With DFT (r2SCAN), we obtain for the recoil ejection of CuCl from the surface of Cl-modified Cu(110) (8.4 Cl nm⁻² added to the bare surface) (outward normal recoil on the CuCl moiety as a whole, bridging ligands shared with neighbours included, surface coordination 7 Cu-Cu/1 Cu-Cl/2 Cl-Cu, Cu 1.82 Å down from the highest atom, 0.72 nm² surface cell, 0 K) a mean Bader charge on the bonded Cl neighbors before the kick of -0.51 e and a mean Bader charge on the bonded Cu neighbors before the kick of 0.14 e.